At the PET-OMat-S (machine-learned potential) level, tetragonal CdLaScZn (I-4m2, No. 119) (cell parameters taken from MgLaScCd) (remark: without LO-TO splitting) shows a highest zone-center phonon of 121 cm⁻¹.
According to GGA-PBEsol, cubic Co<sub>7</sub>In (Fm-3m, No. 225) (cell parameters taken from Rh<sub>7</sub>In) (remark: without LO-TO splitting) has a highest zone-center phonon of 203 cm⁻¹.